{"compound": "wurtzite AlN", "system": "substitutional arsenic on the nitrogen site", "method": "DD-RSH-CAM", "remark": "further charges may be stable", "zero-phonon line energy E_ZPL for capture of an electron by the defect with charge +1 [eV]": 4.70, "relaxation energy for electron capture in charge state +1 [eV]": 0.72, "mean energy of the phonons coupled to electron capture by a center of charge +1 [meV]": 78, "lower bound to the Huang-Rhys S factor for electron capture at a centre in charge state +1": 9.3, "classical ΔE_b for nonradiative electron capture at charge +1 [eV]": 5.47, "PL peak position for radiative electron capture by the +1 charge state [eV]": 3.98}
{"compound": "Cd4TeSe3", "space_group": "Pmm2", "system": "Cd vacancy, site 1a at 0 0 0", "method": "r²SCAN+rVV10 with HSE06 band edges", "remark": "further charges may be stable", "zero-phonon line energy E_ZPL for capture of an electron by the defect with charge -1 [eV]": 0.50, "relaxation energy for electron capture in charge state -1 [eV]": 0.19, "mean energy of the phonons coupled to electron capture by a center of charge -1 [meV]": 16, "lower bound to the Huang-Rhys S factor for electron capture at a centre in charge state -1": 12.2, "classical ΔE_b for nonradiative electron capture at charge -1 [eV]": 0.13, "PL peak position for radiative electron capture by the -1 charge state [eV]": 0.31}